PBEsol run on SiC: 4H-SiC with 1 C and 2 N added, structure 076c9a finished: energy from the start = 0.21 eV
PBEsol run on Si: silicon with 1 H added and 2 Si removed, in charge state −1, structure 535d73 finished: energy from the start = -0.55 eV
PBEsol run on HfO2: polar orthorhombic HfO2 with 1 Si, 1 Y and 1 H added, and 2 Hf removed, structure af5ab6 finished: energy from the start = -0.25 eV
PBEsol run on SiO2: α-quartz with 1 N added and 2 O removed, in charge state +1, structure 0be455 finished: energy from the start = -1.12 eV
PBEsol run on GaN: GaN with 3 Be and 2 H added, and 3 Ga removed, in charge state −1, structure 224da2 finished: energy from the start = -0.42 eV
r2SCAN run on MoS2: monolayer MoS2 with 1 C added and 2 S removed, structure af882c finished: energy from the start = -1.25 eV